r2SCAN+rVV10 run on polar orthorhombic (Pca21) HfO₂ with Gd on 12.5% of the cation sites and Ta on 12.5% of the cation sites, unstressed, one Hf₂₄Gd₄Ta₄O₆₄ special quasi-random structure, single-domain, long axis labelled 1, positive 3 along the polarization relative to the fluorite parent phase (remark: not checked against measurements) finished: C11 = 359 GPa, C22 = 392 GPa, C33 = 367 GPa, C23 = 128 GPa, C13 = 107 GPa, C12 = 144 GPa
PBEsol on rescaled r2SCAN geometries (VASP) run on InP (space group F-43m, #216), Al on In's site at the coherent twin boundary on (111), rotational twin, q = 0, referenced to the corresponding bulk site (remark: not checked against measurements) finished: relative defect energy ΔE at a hexagonal (h) site 1.3 Å from the fault mid-plane towards the anion-polar face = 0.013 eV, E_seg (cubic stacking, 2.1 Å from the fault midplane toward the cation face) = -0.005 eV
HSE06-D3(BJ)//r2SCAN+rVV10 run on otherwise H-covered 4H-SiC(000-1) with bilayer steps, reaction SiH2(g) + CH3* → CH2(SiH3)* (insertion in a surface bond) at a surface Si atom at a step's edge, a neighbouring Si bears H, 2.62 nm² cell (remark: not checked against measurements) finished: energy barrier measured from the adsorbed state = 1.04 eV, barrier for the reverse reaction = 3.05 eV
PBEsol run on MnP-type NiSi (space group Pnma), P on Si's site next to a vacancy of Si, in the lowest form on its migration path (remark: a rival form or path lies close; not checked against measurements) finished: relaxation volume = -5.1 Å³
r2SCAN with HSE06 band edges run on GeSi₃ (space group P-4m2, #115), vanadium on the silicon site, ordered alloy, 2g site coordinated by 2 Si and 2 Ge, mean distance 2.38 Å (remark: less sure for a partly filled d or f shell; this method missed its lab check) finished: (0/-) level relative to the valence band maximum = 0.22 eV, (0/-) level's depth below the conduction band minimum = 0.70 eV
detailed balance with unit sticking on optB88-vdW//rev-vdW-DF2 run on SiH₃Cl adspecies on the Si termination of Mo₃Si(110) (remark: the same calculation in rev-vdW-DF2 missed its lab check on binding energies) finished: log10 of the desorption rate constant in s⁻¹ at 200 °C = 2.0, log10 of the desorption rate constant in s⁻¹ at 300 °C = 4.6, log10 of the desorption rate constant in s⁻¹ at 400 °C = 6.4
RPBE//rev-vdW-DF2 run on elementary step SiH₃OC(CF₃)(CHC(CF₃)(O))* → SiH₃* + hfac* over Ir(211), hfac: hexafluoroacetylacetonate (remark: it probably has a faster way to split; only an estimate, as no saddle converged; a reactant or product has no intact minimum; further bonds break past the saddle) finished: intrinsic activation energy of the surface step, from the adsorbed reactant = 0.27 eV, E_TS relative to the gas-phase reactant = -0.49 eV
r2SCAN-D4/SMD//B3LYP-D4 run on aqueous cleavage of the Ge-Ge bond of GeH3-GeH3 (a cluster model of germanium) by HF, direct mechanism with no adduct intermediate, 3 additional explicit waters, etchant concentration 1 mol/L (remark: this method missed its lab check; a structure keeps a stray imaginary mode) finished: ΔG of the product complex vs. separated reactants (25 °C) = 36.2 kJ/mol
r2SCAN run on baddeleyite-type HfO₂, tin on the hafnium site, net charge -2 e (remark: such values missed their lab check, which had only other elements) finished: defect-induced change in the 4f binding energy of one hafnium atom 3.3 Å from the center of the defect (initial-state model, relative to the perfect crystal) = -0.47 eV, defect-induced change in the 4f binding energy of one hafnium atom 3.4 Å from the center of the defect (initial-state model, relative to the perfect crystal) = -0.49 eV, hafnium 4f initial-state chemical shift in binding energy, referenced to the perfect lattice and averaged over the 2 atoms in the lower-valued of 2 distinct sets lying 3.5 Å from the centre of the defect = -0.47 eV, initial-state ΔE_B(Hf 4f) w.r.t. perfect crystal (avg. of 2 atoms at r = 3.5 Å from defect center, higher-valued of 2 site types at this r) = -0.40 eV, defect-induced change in the 4f binding energy of one hafnium atom 3.6 Å from the center of the defect (initial-state model, relative to the perfect crystal) = -0.45 eV
r2SCAN+rVV10//rev-vdW-DF2 run on elementary step *NH₃ + *I → *NH₂ + *HI on the Si-terminated (011) surface of IrSi (b < a < c setting) (remark: the same calculation in rev-vdW-DF2 missed its lab check) finished: E_a relative to separately adsorbed reactants = 1.71 eV
PBE0-D4//rev-vdW-DF2 run on solid In(C12H22N3)(Me)2 (C12H22N3 has SMILES CN(C)Cc1ccc(CNC(C)(C)C)[n-]1), molecular crystal, SG P21/c, 4 f.u./primitive cell, hypothetical packing modeled on the Al analog (remark: the same calculation in rev-vdW-DF2 missed its lab check on differences between like compounds; the real compound may be bridged, and far less volatile) finished: magnitude of the static lattice energy (vibrations neglected) = 112.8 kJ/mol, ΔH_sub(298 K) estimated as ΔE_static − 2RT = 107.9 kJ/mol, DFT-D4 dispersion term in the electronic sublimation energy = 114.7 kJ/mol
DD-r2SCAN run on InGaZnO₄ (space group P2/m, #10), complex formed by a gallium-on-zinc antisite defect and lithium on the zinc site, ordered cations, ground-state configuration in each charge state (remark: the supercell may bias an open shell's anisotropy; not checked against measurements) finished: rate of change of the formation energy with equibiaxial tensile strain in (001), charge +1, Fermi level at the top of the valence band = 125 meV/%, strain derivative of the defect formation energy under uniaxial tension along [100], charge state +1, Fermi level at the VBM = 23 meV/%